Simulation summary

Al-site S at the [1-10] symmetric tilt Σ3 (111) grain boundary in CsCl-type IrAl, one solute atom per 0.62 nm²
functional: DFT (r2SCAN)
remark: not checked against measurements
lowest segregation energy, referenced to a substitutional site in bulk IrAl (negative values favour segregation): -1.96 eV

P on the Al site at the coincidence interface between IrAl(110) and O-terminated α-quartz SiO$_{2}$(0001), substituting for Al 0.5 Å from the interface plane, one solute atom per 1.27 nm², matched at 10:6 surface cells, rotated by 0°, SiO2 strained by 1.4% and -0.6%
functional: DFT (r2SCAN)
remark: not checked against measurements; an idealized interface, with no sites tried inside the SiO2; the partner has distorted; the host has moments that may be an artifact; the solute relaxes over 1 Å off that site
segregation energy relative to a substitutional site in bulk IrAl (negative = favorable segregation): -2.59 eV